First-principles data

Task: estimate the r2SCAN+rVV10 result for Hf2NbIn [P4/mmm, no. 123] (substrate: Ni(001)).
Answer: epitaxial strain on Ni(001) (best simple match) 1.1 %, ε_misfit on Ni(001) (best match with symmetry retained) 1.1 %, misfit strain ε on Ni(001) (optimal simple match with symmetry preserved) 1.1 % and area of the smallest cell lattice-matched to nickel (001) to within 2% 12 Å²